Compound  Symmetry  Method  Remark  Mixing enthalpy with respect to P6̄m2 Zr₂Pt₂GaAl and P6̄m2 Zr₂Ir₂GaAl [meV/atom]
Zr4Ir3PtGa2Al2  Imm2  DFT (r2SCAN)  doubtful: the cell and its end members may not have kept one structure  -28.10